Calculated properties

| crystal | symmetry | case | theory | E_surf [J m-2] |
|---|---|---|---|---|
| B2CS | I-42d | (112) surface | r2SCAN meta-GGA | 1.8 |
| Ta3WSi2(010) | Fmm2, #42 | - | r2SCAN meta-GGA | 2.9 |
| Li2Ca4SiTe3 | Pmmn | (102) surface | r2SCAN meta-GGA | 0.5 |
| Ni3Ga2Ge(20-21) | P6_3/mmc, #194 | no spin | r2SCAN meta-GGA | 1.7 |